Calculated properties

[ωB97M-V//PBE0-D3(BJ)] gas-phase reaction Mo(OiPr)6 → Mo(OH)(OiPr)5 + propene (remark: not checked against measurements): reaction enthalpy at 298 K = 75.0 kJ/mol, Gibbs energy of reaction at 298 K and 1 bar = 18 kJ/mol, Gibbs energy of reaction at 500 K and 1 bar = -23 kJ/mol, Gibbs energy of reaction at 700 K and 1 bar = -64 kJ/mol
[ωB97M(2)//PBE0-D3(BJ)] the gas-phase reaction Al(dmap)Cl2 → Al(CH3NCH2CH(CH3)O)Cl2 + CH3, dmap: 1-dimethylamino-2-propoxide (remark: not checked against measurements): reaction enthalpy at 298 K = 342.3 kJ/mol
[RPBE//PBE0-D3(BJ)] gas-phase reaction Al(CH3CH(CH2)CH3)2Br → Al(CH3CH(CH2)CH3)2 + Br (remark: not checked against measurements): reaction enthalpy at 298 K = 407.6 kJ/mol
[ωB97M-V//PBE0-D3(BJ)] gas-phase reaction Bi(NEt2)3 + NH3 → Bi(NH2)(NEt2)2 + HNEt2 (remark: not checked against measurements): reaction enthalpy at 298 K = 4.2 kJ/mol, Gibbs energy of reaction at 298 K and 1 bar = -11 kJ/mol, Gibbs energy of reaction at 500 K and 1 bar = -22 kJ/mol, Gibbs energy of reaction at 700 K and 1 bar = -34 kJ/mol
[PBE0-D3(BJ)] the gas-phase reaction CH3CHNC(CH3)NC(CH2)CH3 → CH3CHNC(CH3)NH + CH2CCH2 (remark: not checked against measurements): reaction enthalpy at 298 K = 149.2 kJ/mol, reaction entropy at 298 K and 1 bar = 166 J/(mol K)
[r²SCAN-D4//PBE0-D3(BJ)] gas-phase reaction Rh(CH2CHCHCH2)Cp → RhCp + CH2CHCHCH2 (remark: not checked against measurements): reaction enthalpy at 298 K = 346.4 kJ/mol
[ωB97M-V//PBE0-D3(BJ)] gas-phase reaction Ge2H6 + NH3 → GeH3(NH2) + GeH4 (remark: not checked against measurements): reaction enthalpy at 298 K = 32.4 kJ/mol, Gibbs energy of reaction at 298 K and 1 bar = 32 kJ/mol, Gibbs energy of reaction at 500 K and 1 bar = 32 kJ/mol, Gibbs energy of reaction at 700 K and 1 bar = 32 kJ/mol
[CCSD(T)//PBE0-D3(BJ)] gas-phase reaction TaF4(OEt) → TaF4(OH) + C2H4 (remark: not checked against measurements): reaction enthalpy at 298 K = 71.0 kJ/mol
[PW6B95-D3(BJ)//ωB97X-D3(BJ)] TaCl5 + HCOOH → Ta(HCOO)Cl4 + HCl (gas-phase protonolysis) (remark: the same calculation in ωB97M-V missed its lab check on transition metals' reaction enthalpies): reaction enthalpy at 298 K = -19.9 kJ/mol
[CCSD(T)//ωB97X-D3(BJ)] metathesis reaction Ga(CH3)3 + TiCl4 → Ga(CH3)2Cl + Ti(CH3)Cl3 in the gas phase (remark: not checked against measurements): reaction enthalpy at 298 K = 8.5 kJ/mol
[CCSD(T)//PBE0-D3(BJ)] gas-phase reaction SiH3N(C(CH3)(NCH3))(CH3) → SiH3N(C(CH3)(N))(CH3) + CH3 (remark: not checked against measurements): reaction enthalpy at 298 K = 322.0 kJ/mol
[rev-vdW-DF2//PBE0-D3(BJ)] gas-phase reaction Al(N(CH3)2)2(Me-amd) → Al(N(CH3)2)(Me-amd) + N(CH3)2, Me-amd: N,N'-dimethylacetamidinate (remark: not checked against measurements): reaction enthalpy at 298 K = 366.0 kJ/mol
[PBE0-D3(BJ)] gas-phase reaction ZnMe(OMe) → ZnHMe + HCHO (remark: not checked against measurements): reaction enthalpy at 298 K = 131.7 kJ/mol, reaction entropy at 298 K and 1 bar = 125 J/(mol K)
[optB88-vdW//PBE0-D3(BJ)] gas-phase reaction BH2OCH(CH2N(CH3)2)(CH3) → CH3CHCHN(CH3)CH3 + BH2OH (remark: not checked against measurements): reaction enthalpy at 298 K = 74.3 kJ/mol
[PW6B95-D3(BJ)//ωB97X-D3(BJ)] the gas-phase ligand exchange Cu(acac)2 + AlH3 → CuH(acac) + AlH2(acac), acac: acetylacetonate (remark: not checked against measurements): reaction enthalpy at 298 K = -109.9 kJ/mol
[ωB97M-V//PBE0-D3(BJ)] gas-phase reaction cyclo[C(CH2CH3)CH2CH2CH2CH2CH] → cyclo[C(CHCH2)CH2CH2CH2CH2CH] + H2 (remark: not checked against measurements): reaction enthalpy at 298 K = 118.2 kJ/mol